Simulation summary

Al(CH3)3 adsorbed on Mo(110) precovered with 5.3 Br per nm², 1.12 nm² cell by rev-vdW-DF2 (remark: this method missed its lab check on clean surfaces; the layer rearranges into a higher form than its reference, and a lower one may exist; an adsorbed state may be short-lived) => adsorption energy, with more negative values meaning stronger binding -1.04 eV, change in adsorbate binding energy from the clean surface (positive = weakened, negative = strengthened) 0.82 eV
gas-phase dissociative ionization e⁻ + AsH2(tBu) → AsH(tBu) + H⁺ + 2 e⁻ by B2GP-PLYP-D3(BJ)//ωB97X-D3(BJ) (remark: not checked against measurements) => thermodynamic energy threshold E$_{thr}$ at 0 K 16.60 eV
amorphous phase of In-Ga-Zn-O with 2:1:1 cation stoichiometry, O atom (bonded to 3 In and 1 Ga; to 2 In, 1 Ga and 1 Zn without the defect; 3.77 Å from the defect) at an O vacancy holding two H (charge +2; as one H on metal and a hydroxyl; the missing O was bonded to 1 In, 1 Ga and 1 Zn; nearest metals Ga at 1.8 Å, Zn at 2.1 Å, In at 2.1 Å, Ga at 3.0 Å and Zn at 3.6 Å) by LAK on r²SCAN geometries (remark: such values missed their lab check; a learned potential made the glass; includes a lasting rearrangement of the glass) => oxygen-17 quadrupolar coupling C_Q 4.83 MHz
gaseous MoCl2(NCMe)2⁻, quartet, anion of: bis(acetonitrile)dichloromolybdenum by r²SCAN-D4//ωB97X-D3(BJ) (remark: a ground state's spin is unsure; the ion is at best metastable) => ΔE(quartet → sextet) excluding zero-point energy 0.33 eV
fluorine adsorption system on fcc aluminum (111) with one adsorbed atom per cell, 111 Å² surface cell by r2SCAN (remark: not checked against measurements) => k∥-conserving fraction of electron reflection 0.94, electron band-switching probability on reflection 0.04
Li$_{3}$Ga$_{2}$ (space group No. 166), r2SCAN structure by HSE06 + Boltzmann transport with a constant mean free path (remark: the same calculation in r2SCAN missed its lab check) => n$_{H}$(295 K) from the magnitude of the mean Hall coefficient 1.94 ×10²² cm⁻³, Hall mobility per nanometre of carrier mean free path (T = 295 K) 2.07 cm² V⁻¹ s⁻¹
aqueous cleavage of the Si-O bond of Si(OH)3-OSi(OH)3 (a cluster model of SiO2) by water (helped by NH4⁺), 3 further explicit waters, etchant at 1 mol/L, associative path by ωB97M-V/SMD//B3LYP-D4 (remark: this method missed its lab check; in ωB97M-V/SMD it lies below a neighboring minimum, so is no barrier from that side) => G(TS1) − G(separated reactants) for Si–O formation at 25 °C 58.8 kJ/mol, relative free energy of the second transition structure (H transfer) at 25 °C, with the sum of the isolated reactants set to zero 73.9 kJ/mol
gas-phase reaction Si(CF3)4 → Si(CF3)3 + CF3 by ωB97M-V//PBE0-D3(BJ) => bond-breaking enthalpy at 298 K 353.9 kJ/mol, Gibbs free energy of reaction at 298 K and 1 bar 294 kJ/mol, Gibbs free energy of reaction at 500 K and 1 bar 251 kJ/mol, Gibbs free energy of reaction at 700 K and 1 bar 208 kJ/mol